Crystal, Symmetry, experiment, Method, Static relative permittivity
MgLi2F4, Cmmm, -, DFT (r2SCAN), 9
matlockite (PbClF), P4/nmm, -, DFT (r2SCAN), 45
Cs2W3O12Te, P6_3, -, DFT (r2SCAN), 21
SnHg2Br6, P-1, -, r2SCAN+rVV10, 15
GaSbO3, R3m, -, r2SCAN+rVV10, 15
BiLi3Se2Br2, P3m1, -, r2SCAN+D4, 23
SnS, P2_1/m, "SnS (orthorhombic, distorted NaCl, Pnma): static permittivity 32", r2SCAN+rVV10, 45
SnTiO4, Pnc2, -, DFT (r2SCAN), 21
BeKBr2Cl, C2/m, -, r2SCAN+rVV10, 6
AgTlTe, Pnma, -, DFT (PBEsol), 43
CsLaO2, P63/mmc, -, DFT (PBEsol), 21
LaFrO2, Pna2_1, -, hybrid DFT (HSE06), 10
LiSbO3, C2/m, -, DFT (r2SCAN), 8
CuLiO2, C2/m, -, r2SCAN+rVV10, 13
NH4Na2I3, Cm, -, r2SCAN+rVV10, 9
rhombohedral NbNaO3, R3c, NbNaO3 (Pbcm): static permittivity 600 (single crystal), DFT (r2SCAN), 40